HSEsol predicts that the (110) surface of MnNiN2 [I-42d] (9.0 Å film) has an average DOS within approximately ±0.2 eV of the Fermi level of 0.418 states/eV per atom. r2SCAN+rVV10 predicts that α-ruthenium(III) iodide [R-3, No. 148] has an average DOS within approximately ±0.2 eV of the Fermi level of 1.178 states/eV per atom. DFT-LDA predicts that the (100) surface of SrIn8 [I4/mmm] (19.6 Å film) (remark: doubtful: the cells may differ in a second way, such as a distortion that only some of them made, so their differences needn't come from the stated change) has an average DOS within approximately ±0.2 eV of the Fermi level of 0.498 states/eV per atom. GGA-PBEsol predicts that the (1 0 0) surface of AlCo2 [Cmmm, No. 65] (slab thickness = 8.0 Å) has an average DOS within approximately ±0.2 eV of the Fermi level of 1.085 states/eV per atom, an electron spin polarization in an energy window around EF of -56.00 % and a largest atomic spin magnetic moment of 1.783 μB. HSE06 hybrid DFT predicts that the (1 1 0) surface of AlRhRuNb [P4mm, No. 99] (slab thickness = 6.3 Å) has an average DOS within approximately ±0.2 eV of the Fermi level of 0.368 states/eV per atom. r2SCAN+D3(BJ)-ATM gives the (010) surface of Sr2ZnGeN [P21/m] (7.5 Å film) an average DOS within approximately ±0.2 eV of the Fermi level of 0.739 states/eV per atom. GAM gives the (0 1 0) surface of Mo2V [Cmcm, No. 63] (slab thickness = 13.0 Å) an average DOS within approximately ±0.2 eV of the Fermi level of 0.763 states/eV per atom. HSE06 hybrid DFT gives the (11-20) surface of NiAuSnBi [P3m1] (4.2 Å film) an average DOS within approximately ±0.2 eV of the Fermi level of 0.445 states/eV per atom. SOGGA predicts that AlCuAg [P2_1/m, No. 11] has an average DOS within approximately ±0.2 eV of the Fermi level of 0.274 states/eV per atom. HISS gives the (11-20) surface of AlCu2Ni [R3m, No. 160] (slab thickness = 7.9 Å) an average DOS within approximately ±0.2 eV of the Fermi level of 0.288 states/eV per atom. rVV10 predicts that a two-dimensional crystal of AgGeSeS2 [C2/m, No. 12] (1L) has an average DOS within approximately ±0.2 eV of the Fermi level of 0.599 states/eV per atom. GGA-PBEsol predicts that Ag5Cu3 [C2/m] has an average DOS within approximately ±0.2 eV of the Fermi level of 0.276 states/eV per atom. r2SCAN meta-GGA gives a (100)-oriented film of MoV3 (t_film ≈ 9 Å, surface ∥ parent {100}_cubic, outermost V → Cr) (remark: doubtful) an average DOS within approximately ±0.2 eV of the Fermi level of 0.881 states/eV per atom, an electron spin polarization in an energy window around EF of 8.10 % and a largest atomic spin magnetic moment of 3.207 μB. r2SCAN meta-GGA predicts that the (1 1 0) surface of MnN (manganese mononitride) [I4/m, No. 87] (slab thickness = 15.8 Å) has an average DOS within approximately ±0.2 eV of the Fermi level of 0.681 states/eV per atom. GGA-PBEsol predicts that the (10-10) surface of GaMg2 [P-62m, No. 189] (slab thickness = 18.7 Å) has an average DOS within approximately ±0.2 eV of the Fermi level of 0.401 states/eV per atom. vdW-DF3-opt1 gives the (010) surface of AgCu6 [Immm] (8.7 Å film) an average DOS within approximately ±0.2 eV of the Fermi level of 0.289 states/eV per atom.